La on Al's site next to interstitial Cu in alpha-Al2O3 in R-3c (charge +3, spin 1, about C1 symmetry, nucleus: O with 4 Al at 1.90 to 2.13 Å and 1 Cu at 1.92 Å, 1.92 Å from the atom with the most spin) was studied in DD-PBE0 on HSE06 geometries, where its ¹⁷O isotropic hyperfine coupling constant equals -20.9 MHz, its anisotropic ¹⁷O hyperfine coupling constant b (A∥ = a + 2b) equals -14.9 MHz and its net unpaired spin inside the atomic Voronoi polyhedron equals 0.154 electrons.
Within r²SCAN molecular dynamics, the recoil ejection of HfF3 from the surface of rearranged form of bare monoclinic HfO2(001), then modified (O replaced by 2 F: 2.8 per nm²) (kick along the outward normal to the group HfF3 as a whole with ligands that it shared with its neighbours, which has 4 Hf-O and 3 F-Hf bonds to the surface and whose Hf lies 1.60 Å below the highest atom, 1.06 nm² cell at 0 K, one trajectory after a recoil of 30.52 eV) is found to have a vertical displacement of HfF3 at 227.13 fs of 6.52 Å and a vertical displacement of HfF3 at 260.18 fs of 7.02 Å.
an antiparallel bilayer of CdI2-type ZnBr2 on ZrSe2 in AbC BaC stacking (sites lettered from the bottom, anions in capitals, strained to a common lattice) was studied in HSE06-D3(BJ) on r²SCAN+rVV10 geometries (remark: not checked against measurements; sensitive to the layer spacing, which this method didn't relax), where its relative energy ΔE (reference: AbC AcB stacking) equals 12.66 meV per unit cell.
Within PBEsol on HSE06 geometries, the Mn_{Ga}–Zn_{Ga} center in wurtzite GaN (-1 charge state, spin-2, near-Cs symmetry) is found to have a net unpaired spin on all gallium atoms combined of 0.15 electrons, a net unpaired spin on all manganese atoms combined of 3.55 electrons, a net unpaired spin on all nitrogen atoms combined of 0.29 electrons and a net unpaired spin on all zinc atoms combined of 0.00 electrons.
The band of the wag of NH2 bonded to Hf and Si (mixed with the rock of NH2 bonded to Si; Si-N stretch of NH2 bonded to Si; the lower in wavenumber of 2 such; one mode per cell) at the reacting site after the step N-H* + HfCl4 → N-HfCl3* + HCl on low-cristobalite SiO2(101) (NH2 coverage: 4.9 nm⁻²) (computational cell 1.6 nm² in area) was studied in HSE06-D3(BJ) (remark: not checked against measurements; one of several forms of this termination; the product may have lower forms), where its I_IR per cell (E ⊥ surface) equals 11 km/mol.
An O atom (bonded to 3 Ga; 3.67 Å from the defect) at an O vacancy holding one H (charge -1; as H on metal; the missing O was bonded to 3 Ga; nearest metals Ga at 1.5 Å, Ga at 1.8 Å, Ga at 2.2 Å, Ga at 3.3 Å and Ga at 3.4 Å) in amorphous Ga2O3 (a-Ga2O3) was studied in LAK on r²SCAN geometries (remark: such values missed their lab check; a learned potential made the glass; metals trap two of the electrons), where its nuclear quadrupole coupling constant C_Q of ¹⁷O equals -5.35 MHz.
Within rev-vdW-DF2, adsorbed CHCCHC → adsorbed CCHCC + adsorbed H on θ-CuAl2(101) with Al/Cu termination (remark: not checked against measurements) is found to have a ΔE_rxn (species adsorbed separately) of 0.47 eV.
Cl_O in amorphous In-Ga-Zn-O (In:Ga:Zn = 1:4:1) was studied in HSE06 (relaxed in HSE06) (remark: a learned potential made the glass; not checked against measurements; the sites that gave a value needn't be typical), where its standard deviation over sites of the reaction energy for filling the O vacancy from ½Cl2 (charge 0 when empty, +1 when filled, Fermi level at the CBM) equals 0.55 eV and its standard deviation over sites of the reaction energy for filling the O vacancy from ½Cl2 (charge +2 when empty, +1 when filled, Fermi level at the CBM) equals 0.70 eV.
Within RPBE//rev-vdW-DF2, the reaction Ru(chd)(CO)3* + O* → Ru(cyclo[CH2CHCHCHCHCH])(CO)3* + OH* on Ru(10-15) precovered with 5.9 O per nm² (1.69 nm² cell, chd: 1,3-cyclohexadiene) (remark: the layer rearranges into a higher form than its reference, and a lower one may exist; the search may have missed a lower arrangement of the layer; it binds differently on the clean surface; the clean surface's cell may differ in width) is found to have a coverage-induced shift of the transition-state energy from its clean-surface value, both relative to the gas phase of 2.52 eV.
a gallium dangling bond back-bonded to three N atoms with an S atom added, near the interface of Si3N4 on the polar faces of GaN (interface 1 (Si3N4 on Ga-polar GaN(0001)), 0.6 Å into the GaN) was studied in r2SCAN (remark: one site in one model; the site was built around H, so may be tight; a lower structure may be missing; the passivant also bonds to other atoms; its rebonding leaves an atom further out short of a bond; not checked against measurements), where its passivation reaction energy (negative if exothermic) exchanging atoms with orthorhombic S8 (Fermi level at mid-gap of GaN) equals 0.62 eV and its passivation reaction energy (negative if exothermic) from H2S, releasing H2 (Fermi level at mid-gap of GaN) equals 0.90 eV.
A Ge_{Mg} center in rock salt MgO (μ_tot(q = +2) = 0 μB, μ_tot(q = +1) = 1 μB) was studied in r2SCAN (remark: one charge is never the lowest (negative U)), where its ΔQ (+2/+1) equals 1.70 amu^½ Å and its maximum ionic displacement between the +2 and +1 charge states equals 0.16 Å.
the reaction SiCl3I* → SiCl3* + I* on Si/Ti-terminated Ti5Si3(0001) was studied in RPBE//rev-vdW-DF2 (remark: the program warned about an electronic state; it probably has a faster way to split), where its activation energy from the adsorbed reactant equals 0.28 eV and its transition-state energy referenced to the vapour-phase reactant equals -0.83 eV.
Within r²SCAN+rVV10, the etch step (*Ge)2(*GeH)Ge(OH) + HF(g) + H2O(g) → (*Ge)2GeF(OH) + *GeH2 + H2O(g) (HF breaking the Ge-Ge dimer bond, with H2O as the proton's relay) on (2×1)-reconstructed Ge(100) surface with one OH/H pair on every dimer and all OH on the same side of the row (at the Ge coordinated before reaction to one O (1.80 Å) and three Ge (2.44, 2.45, 2.51 Å), the 2.51 Å bond breaking, 1.28 nm² cell) (remark: this method missed its lab check on barriers; a higher saddle may lie on the way) is found to have an activation energy from the adsorbed state of 2.10 eV, a transition state energy E_TS referenced to the free reactants of 0.48 eV and a reverse barrier from the adsorbed products of 1.67 eV.
Within r2SCAN, an O atom (neighbours Ga at 1.78 Å (which has 3 O), In at 2.05 Å (5 O), In at 2.14 Å (6 O); 3.09 Å from the defect) at an O vacancy (charge +1; the missing O was bonded to 3 Ga; nearest metals Ga at 1.9 Å, Ga at 2.0 Å, Ga at 2.4 Å, Ga at 2.9 Å and In at 3.7 Å) in non-crystalline In-Ga oxide of metal composition In:Ga = 1:5 (remark: a learned potential made the glass; this form is never the stable one in HSE06) is found to have a s-projected atomic spin population (PAW sphere) of 0.003 electrons and a p contribution to the atom's net spin in its projector augmented-wave (PAW) sphere of 0.043 electrons.
Within r²SCAN ΔSCF, a Ti atom (bonded to 2 C at 2.08 to 2.09 Å, 1 O at 2.08 Å and 2 Al at 2.86 to 2.91 Å; bonded to the added O; 2.1 Å into the electrode from the electrode's other outer plane) at interstitial O (4.0 Å into the electrode from the electrode's outer plane) in a stack of Ti3AlC(001)/amorphous HfO2/Ti3AlC(001) (remark: atoms' shifts narrowly missed their lab check; one small model of the interface; the stack's own moments are left out) is found to have a Fermi-level-referenced Ti 2p3/2 binding energy (calibrated with one measured line) of 454.51 eV and a shift in the titanium 2p binding energy from its average in the interior of the electrode in the structure without the defect of 0.28 eV.
Within r2SCAN, an O atom (bonded to 3 Ga; 3.09 Å from the defect) at interstitial H (charge +1; as a hydroxyl; nearest metals Ga at 2.3 Å, Zn at 2.5 Å, Zn at 2.5 Å, Ga at 2.9 Å and Ga at 3.1 Å) in non-crystalline Ga-Zn oxide of metal composition Ga:Zn = 2:1 (remark: such values missed their lab check; a learned potential made the glass) is found to have a nuclear quadrupole coupling constant C_Q of ¹⁷O of 6.13 MHz and an EFG asymmetry parameter η of 0.58.
Within r2SCAN, the Mo vacancy on Mo/Si-terminated C11b MoSi2(110) (ideal cut) (remark: not checked against measurements; a lower path may exist; uses lower magnetic states in which it wasn't relaxed; this ideal face wouldn't be stable in equilibrium) is found to have a harmonic TST attempt frequency for the [-110] hop of 4.7 THz and an absolute value of the imaginary vibrational frequency at the transition state, along [-110] of 3.8 THz.
Within RPBE on r²SCAN geometries, vacancy-mediated migration of Ge in N3 Nb4 in I4/mmm (substitutional on the Nb site, paired with V_Nb) (remark: not checked against measurements) is found to have a solute–vacancy binding energy (positive = attractive) of 0.32 eV.
a Si dangling bond (backed by three Si) with added S near the interface of SiO2 on Si0.75Ge0.25(001) strained to Si (d_int = 0.8 Å (in Si0.75Ge0.25, from interface #2)) was studied in HISS (remark: one site in one model; the site was built around H, so may be tight; a lower structure may be missing; the passivant also bonds to other atoms; its depth differs with its charge; not checked against measurements), where its dissociation energy for release of a free S atom, defect charge q = -1 in both initial and final states equals 3.24 eV.
Within r2SCAN, interstitial H near the interface of Al2O3 on 4H-SiC(0001) (3.8 Å into the amorphous Al2O3 from interface 2, the C face, (000-1), of 4H-SiC against Al2O3, bonded to 2 O at charge +1, bonded to 1 O at charge -1) (remark: one site in one model; shallow levels aren't counted; includes a wider rearrangement of the stack; involves a charge that breaks a bond of the interface's own; the H stays a proton, with its electrons on the stack's own atoms) is found to have a stable charge state q at E_F = E_V (4H-SiC) of 1 e and a most stable charge state when E_F lies at the CBM of 4H-SiC of -1 e.
Within ωB97M-V/SMD//B3LYP-D4, the aqueous cleavage of the Si-O bond of SiH2(SiH3)-OH (a cluster model of silicon) by water (3 further explicit waters, in pure water, associative path) (remark: this method missed its lab check) is found to have an electronic energy change on forming the reactant complex from the isolated reactants of -28.5 kJ/mol, a ΔE_elec of TS1 (Si–O formation, 2 H transfers) vs. separated reactants of 48.8 kJ/mol, an adduct-intermediate electronic energy measured from the reactants at infinite separation of 45.1 kJ/mol, an E_elec of transition state TS2 (Si–O cleavage with 2-fold H transfer) relative to the sum of the isolated reactant energies of 48.7 kJ/mol and a ΔE_el(separated reactants → product complex) of -29.2 kJ/mol.
Within HSE06 at r²SCAN's lattice, the F_{C}–Ti_{Si} center in 4H-SiC in P63mc (0 charge state in 4H, slightly distorted from Cs to C1 symmetry) is found to have a F-Si bond distance at the defect site of 1.615 Å.
Al substituting for Mo at the coincidence interface of tetragonal MoSi2(110) with Ta-terminated WC-type TaN(0001) (substituting for Mo 3.4 Å from the interface plane, one solute atom per 0.71 nm², matched at 4:9 surface cells, rotated by 0.1°, TaN strained by 2.8% and 2.5%) was studied in r2SCAN (remark: not checked against measurements; an idealized interface, with no sites tried inside the TaN), where its solute segregation energy, referenced to a substitutional site in bulk MoSi2 (negative values favour segregation) equals -0.41 eV.
Randomly placed Rh atoms on Ti sites in TiSi2 in Fddd (11.9 per 100 lattice sites, or 36% of the Ti sites) was studied in PBEsol, where its rms displacement u_rms of atoms from their lattice sites equals 0.11 Å and its peak principal strain w.r.t. the perfect crystal of equal volume, any cell, error up to 2 percentage points equals 2.8 %.
A Cl atom (bonded to W) of intact adsorbed WCl5 on pristine Mo(110) (coverage 0.89 × 10¹⁴ cm⁻²) was studied in r²SCAN ΔSCF on r²SCAN+rVV10 geometries (remark: not checked against measurements; at best metastable, as a reacted form is lower; a charge-transfer final state, so the main line may lie higher), where its Cl 2p3/2 BE shift (after adding the work function of the surface without adsorbates, reference: Cl attached to H in HCl vapor) equals -5.50 eV and its Cl 2p3/2 BE shift due to final-state effects, referenced to Cl bound to H in HCl vapor (WF of the adsorbate-free surface added to the BE) equals -3.78 eV.
Within optB88-vdW on rev-vdW-DF2 geometries, an ordered monolayer of the carboxylic acid C9H18O2 (R-COOH → RCOO* + ½ H2, R = octyl) on bare CoSi2(111), ending in a Si-Co-Si trilayer (molecules packed at 3.28 per nm², 2 to a cell) (remark: this kind of calculation missed its lab check; such changes were mostly too negative; noisy by about 0.05 eV) is found to have a work function change upon coating of -2.18 eV.
An In atom (bonded to 5 O; to 6 O without the defect; 2.50 Å from the defect) at an O vacancy (charge +2; the missing O was bonded to 2 In, 1 Ga and 1 Zn; nearest metals Zn at 2.3 Å, In at 2.5 Å, In at 2.7 Å, Ga at 2.9 Å and In at 3.1 Å) in amorphous InGaZnO_x (In/Ga/Zn molar ratio 3/1/1) was studied in HSE06 on r²SCAN geometries (remark: such values missed their lab check, which had only other elements; a learned potential made the glass), where its ¹¹⁵In quadrupolar coupling constant C_Q equals 281 MHz.
Sn on Ga's site near the interface of amorphous Al2O3 on β-Ga2O3(-201) (0.5 Å into β-Ga2O3 from interface 1) was studied in r2SCAN (remark: one site in one model; shallow levels aren't counted), where its stable charge across the gap of β-Ga2O3 equals 1 e.
Within r²SCAN with half a core hole, an O atom (neighbours Ga at 1.92 Å (which has 4 O), Ga at 1.99 Å (4 O), In at 2.10 Å (5 O), Zn at 2.32 Å (4 O); 3.8 Å from the defect) at an O vacancy (charge +2; the missing O was bonded to 2 Ga and 1 Zn; nearest metals Zn at 1.9 Å, Ga at 2.2 Å, Zn at 2.5 Å, Zn at 2.6 Å and Ga at 2.9 Å) in amorphous In-Ga-Zn oxide (In:Ga:Zn = 1:1:2) (1 eV broadening, energy scale calibrated to ZnO's measured peak) (remark: not checked against measurements; a learned potential made the glass; includes a lasting rearrangement of the glass) is found to have a X-ray absorption cross-section σ at O K-edge peak 1 of 2 of 1.15 Mb and a X-ray absorption cross-section σ at the 2nd of 2 O K-edge peaks of 1.20 Mb.
Within rev-vdW-DF2, an ordered monolayer of the carboxylic acid C8H8O2 (R-COOH → RCOO* + H*, R = benzyl, H* on a surface anion) on clean rutile SnO2(110) (molecules packed at 3.11 per nm², 2 to a cell) (remark: not checked against measurements; sensitive to the slab's thickness) is found to have a grafting energy per molecule from the vapour onto the ungrafted surface (favourable when negative) of -2.75 eV and a reaction energy per unit area relative to the uncoated surface and gas-phase molecules (negative = favorable) of -8.5 eV/nm².
Within HSE06 ΔSCF on r²SCAN geometries, the metal atom (of those within 4 Å) whose 1s level changes most at interstitial H (charge +1) in amorphous InGaZnO_x (In/Ga/Zn molar ratio 3/2/1) (remark: not checked against measurements; a learned potential made the glass; some sites include a lasting rearrangement of the glass) is found to have a Ga 2p binding energy shift scatter (1σ, 16 sites where the selected atom is Ga) of 0.26 eV, an In 3d binding energy shift scatter (1σ, 12 sites where the selected atom is In) of 0.27 eV and a Zn 2p binding energy shift scatter (1σ, 4 sites where the selected atom is Zn) of 0.21 eV.
Within HSE06 on r²SCAN+rVV10 geometries, AlN (wurtzite), Mg content 16.7% and Hf content 16.7% of cation sites ((0001) film, equibiaxial strain +1%, one SQS realization (Al32Mg8Hf8N48), lowest unconstrained path found for polarization switching in 48 f.u.) is found to have a computed bandgap energy (at the transition state) of 3.24 eV.